DFT results

Within DFT (r2SCAN), hexagonal Sc$_{2}$CO in P$\bar{6}$m2 is found to have a formation energy of -1.96 eV per atom. triclinic SnFe$_{4}$Se$_{9}$ in P$\bar{1}$ was studied in r2SCAN+rVV10, where its formation energy equals -0.33 eV per atom. MnPt4 in P2/m was studied in DFT (r2SCAN), where its formation energy equals -0.37 eV per atom. Within r2SCAN+rVV10, monoclinic LaYO$_{2}$CN$_{2}$ in P2/m is found to have a formation energy of -2.39 eV per atom. rhombohedral Cu$_{2}$PdLa$_{4}$Si$_{3}$HCl in R3m was studied in DFT (r2SCAN), where its formation energy equals -1.01 eV per atom. LiCa7Fe8Te8O48 in P1 was studied in r2SCAN+U, where its formation energy equals -1.75 eV per atom. Within r2SCAN+U+rVV10, orthorhombic Cu$_{4}$CaO$_{5}$ in Pmmn is found to have a formation energy of -1.26 eV per atom. Within DFT (r2SCAN), hexagonal BaNaSb in P$\bar{6}$2m is found to have a formation energy of -1.07 eV per atom. thiospinel Co$_{2}$ZnS$_{4}$ was studied in DFT (r2SCAN), where its formation energy equals -0.65 eV per atom. Within revTPSS, Cr2Si in Fddd is found to have a formation energy of -0.22 eV per atom. Within r2SCAN+rVV10, cubic BiAs$_{3}$O$_{6}$ in P4$_{3}$32 is found to have a formation energy of -1.32 eV per atom. CsMgSb in P4/nmm was studied in r2SCAN+rVV10, where its formation energy equals -0.76 eV per atom. Within DFT (r2SCAN), TbNiAl2 in Cmcm is found to have a formation energy of -0.68 eV per atom. monoclinic Hg$_{10}$GdLiSe$_{4}$S$_{8}$ in Pc was studied in r2SCAN+rVV10, where its formation energy equals -0.46 eV per atom. Within r2SCAN+rVV10, hexagonal AcCsTe$_{2}$ in P6$_{3}$/mmc is found to have a formation energy of -1.78 eV per atom. Within DFT (r2SCAN), monoclinic Sc$_{15}$GdBa$_{16}$O$_{40}$ in Pm is found to have a formation energy of -3.39 eV per atom.